* ZrTiGe2Si2 (C2): rSCAN density of states within about 0.2 eV of the Fermi level 0.337 states/eV per atom
* GaAl5N6 (P3m1, trigonal), neutral Al vacancy defect (VAl) (site 1 of 5), 48 atoms per supercell: PBEsol (remark: doubtful: the moment doesn't fit the electron count, so bands are partly filled on this k-mesh) computed widest gap near the Fermi level 2.430 eV, computed gap between filled and empty levels 0.000 eV
* HfZrWN3 (Imm2): PBE density of states within about 0.2 eV of the Fermi level 0.286 states/eV per atom
* ordered MoS0.5Se1.5 (P21/m, monoclinic), freestanding sheet, layer count 2: PBE+D3(BJ) electron affinity 4.25 eV
* ordered In0.5Ga0.5Se (R3m, rhombohedral): PBE+D3(BJ) (remark: without LO-TO splitting) highest zone-center phonon 263 cm-1
* BaMg4Si3 (P4/mmm, tetragonal), neutral H interstitial (H_i), 32 atoms per supercell: vdW-DF density of states within about 0.4 eV of the Fermi level 0.176 states/eV per atom
* LuScSi2O7 (C2): revPBE computed widest gap near the Fermi level 4.670 eV, computed gap between filled and empty levels 4.670 eV
* In2GaAl3P3As3 (Cm, monoclinic): r2SCAN volume 23.3 Å³/atom